Computed values

trigonal Br6 Pd1 Pt1 (#162) / r2SCAN+rVV10 / computed direct band gap: 0.94 eV / computed band gap with SOC: 0.88 eV
monoclinic Al3 C3 Cr4 V2 (#15) / DFT-r2SCAN / shear modulus G: 131 GPa / Young's modulus: 308 GPa / Poisson's ratio σ: 0.17 / mass density: 5.15 g/cm3 / incompressibility K: 157 GPa / universal anisotropy index (5G_V/GR + KV/KR − 6): 0.02
monoclinic C13H11N3O7 (#4) / DFT-HSE06 / computed E_gap: 2.74 eV
monoclinic Au1 Br1 S1 (#14) / r2SCAN+rVV10 / hole effective mass at 14° from the c* axis: 1.3 m₀ / mh* along b: 1.4 m₀ / mh* (14° from a): 2.7 m₀